DFT results

1. AlAs (F-43m) at a substitutional Se doping level of 6.8×10²⁰ cm⁻³ (As-site dopant fraction x = 3.12%), periodic array of neutral dopants, at the undoped r2SCAN lattice, no spin-orbit coupling: TASK on r2SCAN geometries (remark: not checked against measurements) root-mean-square matrix element for electron scattering by dopants, multiplied by the cell volume, at wavevector transfer 1.11 Å⁻¹ and 0.00 eV from the band edge 66 eV Å³
2. GaSb (F-43m) at a substitutional Se doping level of 5.5×10²⁰ cm⁻³ (Sb-site dopant fraction x = 3.12%), periodic array of neutral dopants, at the undoped r2SCAN+rVV10 lattice, no spin-orbit coupling: LAK on r2SCAN geometries (remark: not checked against measurements) root-mean-square matrix element for electron scattering by dopants, multiplied by the cell volume, at wavevector transfer 0.89 Å⁻¹ and 0.14 eV from the band edge 180 eV Å³
3. γ-InSe in space group R3m with Si on 3.12% of its In sites, N(Si) = 5.3×10²⁰ cm⁻³, bulk layered crystal, periodic array of neutral dopants, site beside 3 Se and 1 In (in its layer's upper half, along z), at the undoped r2SCAN+rVV10 lattice, site symmetry 3m, no spin-orbit coupling: HSE06 on r2SCAN+rVV10 geometries (remark: not checked against measurements; another form is close in energy, and other methods may prefer it) root-mean-square matrix element for electron scattering by dopants, multiplied by the cell volume, at wavevector transfer 0.94 Å⁻¹ and 0.76 eV from the band edge 40 eV Å³
4. α-Ga2O3 (R-3c) with a 3.12% Nb fraction on the Ga sublattice (1.3×10²¹ cm⁻³), periodic array of neutral dopants, at the undoped r2SCAN lattice, no spin-orbit coupling: LAK on r2SCAN geometries (remark: not checked against measurements) root-mean-square matrix element for electron scattering by dopants, multiplied by the cell volume, at wavevector transfer 0.70 Å⁻¹ and 1.31 eV from the band edge 39 eV Å³
5. Zn2SnO4 (P4122) with In at 3.12% of the Zn positions and a dopant density of 7.7×10^20 cm^-3, periodic array of neutral dopants, site beside 6 O, at the undoped r2SCAN lattice, site symmetry 2, no spin-orbit coupling: r2SCAN meta-GGA (remark: not checked against measurements; another form is close in energy, and other methods may prefer it) root-mean-square matrix element for electron scattering by dopants, multiplied by the cell volume, at wavevector transfer 0.63 Å⁻¹ and 1.11 eV from the band edge 62 eV Å³
6. substitutionally Al-doped w-CdSe (P6₃mc), Al_Cd at 2.78% site fraction of the Cd sublattice, 4.9×10²⁰ cm⁻³, periodic array of neutral dopants, at the undoped r2SCAN+rVV10 lattice, no spin-orbit coupling: HSE06 on r2SCAN geometries (remark: not checked against measurements) root-mean-square matrix element for electron scattering by dopants, multiplied by the cell volume, at wavevector transfer 0.45 Å⁻¹ and 0.98 eV from the band edge 78 eV Å³
7. InSb (F-43m) at a substitutional Ga doping level of 4.5×10²⁰ cm⁻³ (In-site dopant fraction x = 3.12%), periodic array of neutral dopants, at the undoped r2SCAN+rVV10 lattice, no spin-orbit coupling: TASK on r2SCAN geometries (remark: not checked against measurements) root-mean-square matrix element for electron scattering by dopants, multiplied by the cell volume, at wavevector transfer 0.83 Å⁻¹ and 0.74 eV from the band edge 90 eV Å³
8. Zr:MgZnO2 (Pmc2₁) at [Zr] = 6.6×10²⁰ cm⁻³, i.e. 3.12% of the Mg sites, ordered alloy, periodic array of neutral dopants, at the undoped r2SCAN lattice, no spin-orbit coupling: LAK on r2SCAN geometries (remark: not checked against measurements) root-mean-square matrix element for electron scattering by dopants, multiplied by the cell volume, at wavevector transfer 0.56 Å⁻¹ and 0.78 eV from the band edge 91 eV Å³
9. AlSb (F-43m) at a substitutional O doping level of 5.4×10²⁰ cm⁻³ (Sb-site dopant fraction x = 3.12%), periodic array of neutral dopants, at the undoped r2SCAN+rVV10 lattice, site symmetry 3m, no spin-orbit coupling: LAK on r2SCAN geometries (remark: not checked against measurements) root-mean-square matrix element for electron scattering by dopants, multiplied by the cell volume, at wavevector transfer 1.02 Å⁻¹ and 0.02 eV from the band edge 89 eV Å³
10. β-Ga2O3 (C2/m) with Tl on 1.67% of the Ga sites (6.3×10²⁰ cm⁻³), periodic array of neutral dopants, site beside 6 O, at the undoped r2SCAN lattice, site symmetry m, no spin-orbit coupling: LAK on r2SCAN geometries (remark: not checked against measurements; another form is close in energy, and other methods may prefer it) root-mean-square matrix element for electron scattering by dopants, multiplied by the cell volume, at wavevector transfer 0.56 Å⁻¹ and 0.92 eV from the band edge 200 eV Å³
11. GaAs (F-43m) with Y on 1.56% of the Ga sites (3.4×10²⁰ cm⁻³), periodic array of neutral dopants, at the undoped r2SCAN lattice, no spin-orbit coupling: LAK on r2SCAN geometries (remark: not checked against measurements) root-mean-square matrix element for electron scattering by dopants, multiplied by the cell volume, at wavevector transfer 0.96 Å⁻¹ and 0.43 eV from the band edge 49 eV Å³
12. wurtzite CdS (P63mc) with Br on 2.78% of the S sites (5.5×10²⁰ cm⁻³), periodic array of neutral dopants, at the undoped r2SCAN+rVV10 lattice, no spin-orbit coupling: HSE06 on r2SCAN geometries (remark: not checked against measurements) root-mean-square matrix element for electron scattering by dopants, multiplied by the cell volume, at wavevector transfer 0.47 Å⁻¹ and 0.85 eV from the band edge 55 eV Å³
13. InSb (F-43m) at a substitutional Tl doping level of 4.5×10²⁰ cm⁻³ (In-site dopant fraction x = 3.12%), periodic array of neutral dopants, at the undoped r2SCAN+rVV10 lattice, no spin-orbit coupling: HSE06 on r2SCAN geometries (remark: not checked against measurements) root-mean-square matrix element for electron scattering by dopants, multiplied by the cell volume, at wavevector transfer 0.83 Å⁻¹ and 0.74 eV from the band edge 67 eV Å³
14. InGaZnO4:Ce (R3m, 11.1% substitution on the Zn site, [Ce] = 1.4×10²¹ cm⁻³), crystal with Ga and Zn in separate layers, periodic array of neutral dopants, at the undoped r2SCAN lattice, no spin-orbit coupling: TASK on r2SCAN geometries (remark: not checked against measurements) root-mean-square matrix element for electron scattering by dopants, multiplied by the cell volume, at wavevector transfer 0.73 Å⁻¹ and 1.51 eV from the band edge 11 eV Å³
15. substitutionally Br-doped w-CdSe (P6₃mc), Br_Se at 2.78% site fraction of the Se sublattice, 4.9×10²⁰ cm⁻³, periodic array of neutral dopants, at the undoped r2SCAN+rVV10 lattice, no spin-orbit coupling: r2SCAN meta-GGA (remark: not checked against measurements) root-mean-square matrix element for electron scattering by dopants, multiplied by the cell volume, at wavevector transfer 0.45 Å⁻¹ and 0.98 eV from the band edge 33 eV Å³
16. Si3Ge (space group P-4m2) in which Pb replaces 2.08% of the Si atoms (7.5×10²⁰ cm⁻³), ordered alloy, periodic array of neutral dopants, site beside 2 Si and 2 Ge, at the undoped r2SCAN lattice, site symmetry mm2, no spin-orbit coupling: r2SCAN meta-GGA (remark: not checked against measurements; another form is close in energy, and other methods may prefer it) root-mean-square matrix element for electron scattering by dopants, multiplied by the cell volume, at wavevector transfer 0.57 Å⁻¹ and 0.21 eV from the band edge 44 eV Å³